First-principles data

With HSE06+SOC, we obtain for negative charge carriers (e⁻) in pyrargyrite silver orthothioantimonite a Seebeck coefficient at 600 K (doping 1e+18 per cm³) of -589 μV/K, a Seebeck coefficient at 600 K (doping 1e+19 per cm³) of -392 μV/K, a Seebeck coefficient at 600 K (doping 1e+20 per cm³) of -208 μV/K and a Seebeck coefficient at 600 K (doping 1e+21 per cm³) of -73 μV/K.
Calculations on negative charge carriers (e⁻) in trigonal Ba2H3Br (space group #164) with HSE06+SOC yield a Seebeck coefficient at 600 K (doping 1e+18 per cm³) of -621 μV/K, a Seebeck coefficient at 600 K (doping 1e+19 per cm³) of -424 μV/K, a Seebeck coefficient at 600 K (doping 1e+20 per cm³) of -234 μV/K and a Seebeck coefficient at 600 K (doping 1e+21 per cm³) of -100 μV/K.
Calculations on hole-type charge carriers in trigonal indium sesquiselenide (space group #164) with HSE06+SOC yield a Seebeck coefficient at 600 K (doping 1e+18 per cm³) of 281 μV/K, a Seebeck coefficient at 600 K (doping 1e+19 per cm³) of 543 μV/K, a Seebeck coefficient at 600 K (doping 1e+20 per cm³) of 354 μV/K and a Seebeck coefficient at 600 K (doping 1e+21 per cm³) of 163 μV/K.
With HSE06+SOC, we obtain for electrons in Li2O (space group Pnma) a Seebeck coefficient at 600 K (doping 1e+18 per cm³) of -552 μV/K, a Seebeck coefficient at 600 K (doping 1e+19 per cm³) of -355 μV/K, a Seebeck coefficient at 600 K (doping 1e+20 per cm³) of -171 μV/K and a Seebeck coefficient at 600 K (doping 1e+21 per cm³) of -49 μV/K.
With r2SCAN+SOC, we obtain for hole-type charge carriers in tetragonal Cs3CdH5 (space group #140) a Seebeck coefficient at 600 K (doping 1e+18 per cm³) of 571 μV/K, a Seebeck coefficient at 600 K (doping 1e+19 per cm³) of 374 μV/K, a Seebeck coefficient at 600 K (doping 1e+20 per cm³) of 189 μV/K and a Seebeck coefficient at 600 K (doping 1e+21 per cm³) of 60 μV/K.
With HSE06+SOC, we obtain for hole-type charge carriers in triclinic BaAg2SnSeS3 (space group #1) a Seebeck coefficient at 600 K (doping 1e+18 per cm³) of 480 μV/K, a Seebeck coefficient at 600 K (doping 1e+19 per cm³) of 286 μV/K and a Seebeck coefficient at 600 K (doping 1e+20 per cm³) of 116 μV/K.
With r2SCAN+SOC, we obtain for holes in Sn2SeS3 (space group Pm) (remark: The undoped crystal's own electrons and holes change the coefficient by 10 μV/K or more up to 10¹⁸ per cm³ at 900 K, and the second set's often at heavier doping and lower temperature too. Those values hang on the gap, and on giving electrons and holes the same relaxation time. r2SCAN usually makes a gap too narrow. HSE06 gives these bands a gap of 1.75 eV) a Seebeck coefficient at 600 K (doping 1e+18 per cm³) of 670 μV/K, a Seebeck coefficient at 600 K (doping 1e+19 per cm³) of 472 μV/K, a Seebeck coefficient at 600 K (doping 1e+20 per cm³) of 280 μV/K and a Seebeck coefficient at 600 K (doping 1e+21 per cm³) of 128 μV/K.
Calculations on negative charge carriers (e⁻) in orthorhombic ordered AgGe0.5Si0.5Te2 (space group #42) with r2SCAN+SOC (remark: The undoped crystal's own electrons and holes change the coefficient by 10 μV/K or more up to 10¹⁸ per cm³ at 300 K, up to 10¹⁹ at 600 K and up to 10¹⁹ at 900 K, and the second set's often at heavier doping and lower temperature too. Those values hang on the gap, and on giving electrons and holes the same relaxation time. r2SCAN usually makes a gap too narrow. HSE06 gives these bands a gap of 0.41 eV) yield a Seebeck coefficient at 600 K (doping 1e+18 per cm³) of -40 μV/K, a Seebeck coefficient at 600 K (doping 1e+19 per cm³) of -138 μV/K and a Seebeck coefficient at 600 K (doping 1e+20 per cm³) of -108 μV/K.